DFT results

Calculations on Y in place of Ti at the interface of C49-TiSi2(010) on Si(001) (1.69×10¹⁴ per cm²) with r2SCAN (remark: a lone dopant may differ; an idealized interface; this method failed its lab check) yield a shift of the electron barrier (doped less clean) of -0.04 eV.